Computed values

With r2SCAN, we obtain for theta-alumina an energy separation to the next conduction band at the CBM of 2.78 eV, a minimum splitting between the top two valence bands near the VBM of 0.62 eV, a mh* along the lightest direction of 2.48 m_0, a highest hole effective mass in any crystal direction of 6.19 m_0, an energy separation between the VBM and the opposite-spin valence band edge of 0.00 eV and a separation ΔE between the top valence band and the next lower band at the hole band edge of 0.77 eV. With r2SCAN, we obtain for Ca4CdO5 (#87) an energy separation to the next conduction band at the CBM of 2.62 eV, a minimum splitting between the top two valence bands near the VBM of 0.23 eV, a mh* along the lightest direction of 0.72 m_0, a highest hole effective mass in any crystal direction of 18.4 m_0, an energy separation between the VBM and the opposite-spin valence band edge of 0.00 eV and a separation ΔE between the top valence band and the next lower band at the hole band edge of 0.42 eV. With r2SCAN, we obtain for MgZn4O5 (#4) an energy separation to the next conduction band at the CBM of 3.71 eV, a minimum splitting between the top two valence bands near the VBM of 0.00 eV, a mh* along the lightest direction of 2.19 m_0, a highest hole effective mass in any crystal direction of 3.07 m_0, an energy separation between the VBM and the opposite-spin valence band edge of 0.00 eV and a separation ΔE between the top valence band and the next lower band at the hole band edge of 0.00 eV. Calculations on BiHfSbO4S (#14) with r²SCAN+rVV10 yield an energy separation to the next conduction band at the CBM of 0.42 eV, a minimum splitting between the top two valence bands near the VBM of 0.00 eV, a mh* along the lightest direction of 0.45 m_0, an energy separation between the VBM and the opposite-spin valence band edge of 0.00 eV and a separation ΔE between the top valence band and the next lower band at the hole band edge of 0.00 eV. Calculations on AgAlTeS (#9) with r²SCAN+rVV10 yield an energy separation to the next conduction band at the CBM of 0.46 eV, a minimum splitting between the top two valence bands near the VBM of 0.33 eV, a mh* along the lightest direction of 0.34 m_0, a highest hole effective mass in any crystal direction of 1.57 m_0, an energy separation between the VBM and the opposite-spin valence band edge of 0.00 eV and a separation ΔE between the top valence band and the next lower band at the hole band edge of 0.42 eV. Calculations on BaAu2GeS4 (#23) with r2SCAN yield an energy separation to the next conduction band at the CBM of 1.78 eV, a minimum splitting between the top two valence bands near the VBM of 1.03 eV, a mh* along the lightest direction of 0.37 m_0, a highest hole effective mass in any crystal direction of 1.75 m_0, an energy separation between the VBM and the opposite-spin valence band edge of 0.00 eV and a separation ΔE between the top valence band and the next lower band at the hole band edge of 1.14 eV.